Within r²SCAN+rVV10//rev-vdW-DF2, the reaction 2 Ni(PF3)4(g) + SiHCl3(g) + H2(g) → Ni2Si(s) + 8 PF3(g) + 3 HCl(g) (remark: this method missed its lab check, putting depositions too far uphill) is found to have an electronic energy of reaction of 6.04 eV, a reaction free energy at 200 °C with each gas at 1 bar of 0.34 eV, a reaction free energy at 300 °C with each gas at 1 bar of -0.73 eV and a reaction free energy at 400 °C with each gas at 1 bar of -1.79 eV.
Within r²SCAN+rVV10//rev-vdW-DF2, the reaction Mo(PhEt)2(g) + 32/3 O3(g) → Mo(s) + 16 CO2(g) + 10 H2(g) (PhEt: ethylbenzene) (remark: this method missed its lab check, putting depositions too far uphill) is found to have an electronic energy of reaction of -80.03 eV, a reaction free energy at 200 °C with each gas at 1 bar of -90.07 eV, a reaction free energy at 300 °C with each gas at 1 bar of -91.89 eV and a reaction free energy at 400 °C with each gas at 1 bar of -93.72 eV.
Within rev-vdW-DF2, the reaction Ru(dmbd)(CO)3(g) + 3 CH3OH(g) → Ru(s) + dmbd(g) + 3/2 CO2(g) + 3 HCHO(g) + 3/2 CH4(g) (dmbd: 2,3-dimethylbutadiene) (remark: this method missed its lab check, putting depositions too far uphill) is found to have an electronic energy of reaction of 1.07 eV, a reaction free energy at 200 °C with each gas at 1 bar of -1.11 eV, a reaction free energy at 300 °C with each gas at 1 bar of -1.49 eV and a reaction free energy at 400 °C with each gas at 1 bar of -1.87 eV.
the reaction 3 Rh(acac)(CO)2(g) + 4 SiH3CH3(g) → Rh3Si4(s) + 3 CH3CCH(g) + 3 CH2CO(g) + 9 CO(g) + 12 H2(g) + CH3(g) (acac: acetylacetonate) was studied in optB88-vdW//rev-vdW-DF2 (remark: this method missed its lab check, putting depositions too far uphill), where its electronic energy of reaction equals 17.70 eV, its reaction free energy at 200 °C with each gas at 1 bar equals 1.48 eV, its reaction free energy at 300 °C with each gas at 1 bar equals -1.37 eV and its reaction free energy at 400 °C with each gas at 1 bar equals -4.23 eV.
the reaction 2 NiAl(s) + Al(C2H5)3(g) → Ni2Al3(s) + 9/4 C(s) + 15/4 CH4(g) was studied in RPBE//rev-vdW-DF2 (remark: this method missed its lab check, putting depositions too far uphill), where its electronic energy of reaction equals -2.52 eV, its reaction free energy at 200 °C with each gas at 1 bar equals -3.95 eV, its reaction free energy at 300 °C with each gas at 1 bar equals -4.22 eV and its reaction free energy at 400 °C with each gas at 1 bar equals -4.48 eV.
Within rev-vdW-DF2, the reaction Rh(CH2CHCH2)(CO)2(g) + 17/2 O3(g) → Rh(s) + 3 CO2(g) + 2 CO(g) + 17/2 O2(g) + 5/2 H2O(g) (remark: this method missed its lab check, putting depositions too far uphill) is found to have an electronic energy of reaction of -27.99 eV, a reaction free energy at 200 °C with each gas at 1 bar of -32.24 eV, a reaction free energy at 300 °C with each gas at 1 bar of -33.14 eV and a reaction free energy at 400 °C with each gas at 1 bar of -34.02 eV.
the reaction 7 CuAl2(s) + Al(C2H5)3(g) → 2 Al4C3(s) + 7 CuAl(s) + 15/2 H2(g) was studied in rev-vdW-DF2 (remark: this method missed its lab check, putting depositions too far uphill), where its electronic energy of reaction equals -0.59 eV, its reaction free energy at 200 °C with each gas at 1 bar equals -4.89 eV, its reaction free energy at 300 °C with each gas at 1 bar equals -5.46 eV and its reaction free energy at 400 °C with each gas at 1 bar equals -6.04 eV.
the reaction NiCp(NO)(g) + AlI3(g) + 9/2 H2(g) → NiAl(s) + CpH(g) + NH3(g) + H2O(g) + 3 HI(g) was studied in optB88-vdW//rev-vdW-DF2 (remark: this method missed its lab check, putting depositions too far uphill), where its electronic energy of reaction equals -1.51 eV, its reaction free energy at 200 °C with each gas at 1 bar equals -1.03 eV, its reaction free energy at 300 °C with each gas at 1 bar equals -1.02 eV and its reaction free energy at 400 °C with each gas at 1 bar equals -1.00 eV.
Within optB88-vdW//rev-vdW-DF2, the reaction Al3Sc(s) + AlI3(g) → ScI3(s) + 4 Al(s) (remark: this method missed its lab check, putting depositions too far uphill) is found to have an electronic energy of reaction of -1.82 eV, a reaction free energy at 200 °C with each gas at 1 bar of -0.96 eV, a reaction free energy at 300 °C with each gas at 1 bar of -0.79 eV and a reaction free energy at 400 °C with each gas at 1 bar of -0.63 eV.
Within RPBE//rev-vdW-DF2, the reaction Co(iPr-amd)2(g) + Si2H6(g) → CoSi2(s) + 2 CH3CCH(g) + 4 CH3CN(g) + C2H4(g) + 8 H2(g) (iPr-amd: N,N'-diisopropylacetamidinate) (remark: this method missed its lab check, putting depositions too far uphill) is found to have an electronic energy of reaction of 6.50 eV, a reaction free energy at 200 °C with each gas at 1 bar of -4.23 eV, a reaction free energy at 300 °C with each gas at 1 bar of -6.09 eV and a reaction free energy at 400 °C with each gas at 1 bar of -7.96 eV.
Within rev-vdW-DF2, the reaction (CH3)2NNH2(g) → N2(g) + 2 CH4(g) (remark: not checked against measurements) is found to have an electronic energy of reaction of -1.71 eV, a reaction free energy at 200 °C with each gas at 1 bar of -3.26 eV, a reaction free energy at 300 °C with each gas at 1 bar of -3.54 eV and a reaction free energy at 400 °C with each gas at 1 bar of -3.81 eV.
the reaction RuCp2(g) + SiCl4(g) + 7 H2(g) → RuSi(s) + 5 C2H4(g) + 4 HCl(g) was studied in RPBE//rev-vdW-DF2 (remark: this method missed its lab check, putting depositions too far uphill), where its electronic energy of reaction equals 0.67 eV, its reaction free energy at 200 °C with each gas at 1 bar equals 0.29 eV, its reaction free energy at 300 °C with each gas at 1 bar equals 0.06 eV and its reaction free energy at 400 °C with each gas at 1 bar equals -0.14 eV.
the reaction Ir(EtCp)(chd)(g) + 69/2 N2O(g) → Ir(s) + 13 CO2(g) + 69/2 N2(g) + 17/2 H2O(g) (chd: 1,3-cyclohexadiene) was studied in RPBE//rev-vdW-DF2 (remark: this method missed its lab check, putting depositions too far uphill), where its electronic energy of reaction equals -84.69 eV, its reaction free energy at 200 °C with each gas at 1 bar equals -101.06 eV, its reaction free energy at 300 °C with each gas at 1 bar equals -104.15 eV and its reaction free energy at 400 °C with each gas at 1 bar equals -107.30 eV.
Within rev-vdW-DF2, PtSi deposition via PtCl₂(CO)₂(g) + 2 SiH₄(g) → PtSi(s) + SiCl₂(g) + 2 CO(g) + 4 H₂(g) (remark: this method missed its lab check, putting depositions too far uphill) is found to have an electronic energy of reaction of -0.57 eV, a reaction free energy at 200 °C with each gas at 1 bar of -3.22 eV, a reaction free energy at 300 °C with each gas at 1 bar of -3.71 eV and a reaction free energy at 400 °C with each gas at 1 bar of -4.21 eV.
the reaction Ni(acac)2(g) + 2 SiH4(g) → NiSi2(s) + 3 C2H2(g) + 4 CO(g) + 8 H2(g) (acac: acetylacetonate) was studied in r²SCAN+rVV10//rev-vdW-DF2 (remark: this method missed its lab check, putting depositions too far uphill), where its electronic energy of reaction equals 13.17 eV, its reaction free energy at 200 °C with each gas at 1 bar equals 3.66 eV, its reaction free energy at 300 °C with each gas at 1 bar equals 1.99 eV and its reaction free energy at 400 °C with each gas at 1 bar equals 0.31 eV.
Within optB88-vdW//rev-vdW-DF2, the reaction Ir(acac)(CO)2(g) + 4 Al(CH3)3(g) → IrAl3(s) + AlH2(acac)(g) + 4 C2H2(g) + 2 CO(g) + 5 H2(g) + 4 CH4(g) (acac: acetylacetonate) (remark: this method missed its lab check, putting depositions too far uphill) is found to have an electronic energy of reaction of 7.53 eV, a reaction free energy at 200 °C with each gas at 1 bar of 0.44 eV, a reaction free energy at 300 °C with each gas at 1 bar of -0.77 eV and a reaction free energy at 400 °C with each gas at 1 bar of -1.98 eV.
Within r²SCAN+rVV10//rev-vdW-DF2, the reaction 2 RuCl2(CO)3(g) + 13/3 SiH3N(CH3)2(g) → Ru2Si3(s) + 4/3 SiHCl3(g) + 13/3 CH3NCH2(g) + 6 CO(g) + 8 H2(g) (remark: this method missed its lab check, putting depositions too far uphill) is found to have an electronic energy of reaction of 4.89 eV, a reaction free energy at 200 °C with each gas at 1 bar of -4.43 eV, a reaction free energy at 300 °C with each gas at 1 bar of -6.10 eV and a reaction free energy at 400 °C with each gas at 1 bar of -7.77 eV.
the net ALD reaction TaCl₅(g) + 13/2 SiHCl₃(g) → TaSi₂(s) + 13/2 HCl(g) + 9/2 SiCl₄(g) was studied in rev-vdW-DF2 (remark: this method missed its lab check, putting depositions too far uphill), where its electronic energy of reaction equals 3.69 eV, its reaction free energy at 200 °C with each gas at 1 bar equals 1.89 eV, its reaction free energy at 300 °C with each gas at 1 bar equals 1.54 eV and its reaction free energy at 400 °C with each gas at 1 bar equals 1.19 eV.
the reaction 6 Al(CH3CH(CH2)CH3)3(g) + 1/2 [ScBr3]2(g) → Al3Sc(s) + 3 Al(CH3CH(CH2)CH3)2Br(g) + 12 CH3C(CH2)CH3(g) + 6 H2(g) was studied in optB88-vdW//rev-vdW-DF2 (remark: this method missed its lab check, putting depositions too far uphill), where its electronic energy of reaction equals 8.71 eV, its reaction free energy at 200 °C with each gas at 1 bar equals -3.23 eV, its reaction free energy at 300 °C with each gas at 1 bar equals -5.36 eV and its reaction free energy at 400 °C with each gas at 1 bar equals -7.49 eV.
the reaction Ir(CH2CHCH2)3(g) + AlH(CH3)2(g) → IrAl(s) + 11/2 C2H4(g) was studied in rev-vdW-DF2 (remark: this method missed its lab check, putting depositions too far uphill), where its electronic energy of reaction equals -1.45 eV, its reaction free energy at 200 °C with each gas at 1 bar equals -3.94 eV, its reaction free energy at 300 °C with each gas at 1 bar equals -4.45 eV and its reaction free energy at 400 °C with each gas at 1 bar equals -4.93 eV.
the reaction 11 NiSi2(s) + NiCp2(g) → 12 NiSi(s) + 10 SiC(s) + 5 H2(g) was studied in RPBE//rev-vdW-DF2 (remark: this method missed its lab check, putting depositions too far uphill), where its electronic energy of reaction equals -5.39 eV, its reaction free energy at 200 °C with each gas at 1 bar equals -7.73 eV, its reaction free energy at 300 °C with each gas at 1 bar equals -7.99 eV and its reaction free energy at 400 °C with each gas at 1 bar equals -8.26 eV.
the reaction Nb(N(CH3)2)5(g) + 15/2 SiH2I2(g) → NbSi2(s) + 2 SiI4(g) + 7/2 SiI2(g) + 5 HCN(g) + 10 H2(g) + 5 CH4(g) was studied in optB88-vdW//rev-vdW-DF2 (remark: this method missed its lab check, putting depositions too far uphill), where its electronic energy of reaction equals 9.69 eV, its reaction free energy at 200 °C with each gas at 1 bar equals -2.82 eV, its reaction free energy at 300 °C with each gas at 1 bar equals -5.08 eV and its reaction free energy at 400 °C with each gas at 1 bar equals -7.35 eV.
the reaction Ti(CH3CH(CH3)O)4(g) + 1/2 [AlCl3]2(g) + 7/2 H2(g) → TiAl(s) + 4 CH3CH(CH3)OH(g) + 3 HCl(g) was studied in optB88-vdW//rev-vdW-DF2 (remark: this method missed its lab check, putting depositions too far uphill), where its electronic energy of reaction equals 7.78 eV, its reaction free energy at 200 °C with each gas at 1 bar equals 6.36 eV, its reaction free energy at 300 °C with each gas at 1 bar equals 6.01 eV and its reaction free energy at 400 °C with each gas at 1 bar equals 5.67 eV.
Within rev-vdW-DF2, the reaction Ru(chd)(CO)3(g) → Ru(s) + 11/2 C(s) + 3/2 CO2(g) + 2 CH4(g) (chd: 1,3-cyclohexadiene) (remark: this method missed its lab check, putting depositions too far uphill) is found to have an electronic energy of reaction of -3.62 eV, a reaction free energy at 200 °C with each gas at 1 bar of -4.99 eV, a reaction free energy at 300 °C with each gas at 1 bar of -5.26 eV and a reaction free energy at 400 °C with each gas at 1 bar of -5.51 eV.
the reaction RhCp(CO)2(g) + 2 Al(CH3)3(g) → RhAl(s) + AlCp(g) + 2/3 CH2CHCCH(g) + 2 CO(g) + H2(g) + 10/3 CH4(g) was studied in optB88-vdW//rev-vdW-DF2 (remark: this method missed its lab check, putting depositions too far uphill), where its electronic energy of reaction equals 0.62 eV, its reaction free energy at 200 °C with each gas at 1 bar equals -2.23 eV, its reaction free energy at 300 °C with each gas at 1 bar equals -2.76 eV and its reaction free energy at 400 °C with each gas at 1 bar equals -3.28 eV.
Within optB88-vdW//rev-vdW-DF2, the reaction 3/2 RhSi(s) + SiH2Cl2(g) → 1/2 Rh3Si4(s) + 1/2 SiCl4(g) + H2(g) (remark: not checked against measurements) is found to have an electronic energy of reaction of -0.06 eV, a reaction free energy at 200 °C with each gas at 1 bar of -0.24 eV, a reaction free energy at 300 °C with each gas at 1 bar of -0.27 eV and a reaction free energy at 400 °C with each gas at 1 bar of -0.30 eV.
the reaction MoI4(g) + 3 SiH3CH3(g) → MoSi2(s) + SiI4(g) + 9/2 H2(g) + 3 CH3(g) was studied in rev-vdW-DF2 (remark: this method missed its lab check, putting depositions too far uphill), where its electronic energy of reaction equals 3.11 eV, its reaction free energy at 200 °C with each gas at 1 bar equals 0.30 eV, its reaction free energy at 300 °C with each gas at 1 bar equals -0.19 eV and its reaction free energy at 400 °C with each gas at 1 bar equals -0.69 eV.
Within r²SCAN+rVV10//rev-vdW-DF2, the reaction 1/2 IrAl(s) + Al(CH3CH(CH2)CH3)3(g) → 1/2 IrAl3(s) + 21/4 C(s) + 27/4 CH4(g) (remark: this method missed its lab check, putting depositions too far uphill) is found to have an electronic energy of reaction of -3.10 eV, a reaction free energy at 200 °C with each gas at 1 bar of -6.99 eV, a reaction free energy at 300 °C with each gas at 1 bar of -7.70 eV and a reaction free energy at 400 °C with each gas at 1 bar of -8.40 eV.
Within r²SCAN+rVV10//rev-vdW-DF2, the reaction TiF₄(g) + 4 SiH₃N(CH₃)₂(g) → TiSi₂(s) + 4 CH₃NCH₂(g) + 2 SiF₂(g) + 8 H₂(g), per TiF₄ consumed (remark: this method missed its lab check, putting depositions too far uphill) is found to have an electronic energy of reaction of 8.74 eV, a reaction free energy at 200 °C with each gas at 1 bar of 2.30 eV, a reaction free energy at 300 °C with each gas at 1 bar of 1.17 eV and a reaction free energy at 400 °C with each gas at 1 bar of 0.03 eV.
the reaction Ni(CH2CHCH2)2(g) + SiH3N(CH3)2(g) → NiSi(s) + 2 CH3CHCH2(g) + HN(CH3)2(g) was studied in r²SCAN+rVV10//rev-vdW-DF2 (remark: this method missed its lab check, putting depositions too far uphill), where its electronic energy of reaction equals -2.62 eV, its reaction free energy at 200 °C with each gas at 1 bar equals -3.16 eV, its reaction free energy at 300 °C with each gas at 1 bar equals -3.32 eV and its reaction free energy at 400 °C with each gas at 1 bar equals -3.47 eV.